Calculations on H at the Σ7 symmetric tilt grain boundary with [0001] tilt axis and (21-30) boundary plane in hcp Ru (areal solute density 1/0.61 nm⁻²) with r²SCAN (remark: not checked against measurements; the host has moments that may be an artifact) yield an EFS^seg (interstitial site in bulk Ru, solute unmoved by the cleavage, negative = binding) of -0.85 eV.

With HSE06-D3(BJ)//r²SCAN+rVV10, we obtain for the etch step *NH + HCl(g) → Cl (on 1 Al) + *NH-H (HCl splitting its H-Cl bond; once the site has reacted with 1 HCl) on bare AlN(10-10) (0.93 nm² cell) (remark: not checked against measurements) an energy change on adsorption of the intact reactant (negative if bound) of -0.63 eV and an energy of reaction (infinitely separated reactants to product) of -2.37 eV.